Q: What does r²SCAN give for indium on a lattice site complexed with a carbon interstitial in diamond cubic Si in #227 (charge state -1) (remark: such values missed their lab check; one k-point can split like atoms by about 0.3 eV; the frozen core may make Si's shifts 10 to 20% too large)?
A: The Si 2p binding energy shift relative to defect-free bulk in the initial-state approximation (single atom 1.2 Å from the defect centre) is -0.25 eV, the Si 2p binding energy shift relative to defect-free bulk in the initial-state approximation (single atom 1.6 Å from the defect centre) is -0.21 eV, the Si 2p binding energy shift relative to defect-free bulk in the initial-state approximation (single atom 3.0 Å from the defect centre) is -0.37 eV, the Si 2p binding energy shift relative to defect-free bulk in the initial-state approximation (single atom 3.1 Å from the defect centre) is -0.36 eV, the initial-state Si 2p BE shift vs. the perfect crystal (avg. of 2 atoms, 3.3 Å from defect center) is -0.40 eV and the initial-state Si 2p BE shift vs. the perfect crystal (avg. of 2 atoms, 3.6 Å from defect center) is -0.69 eV.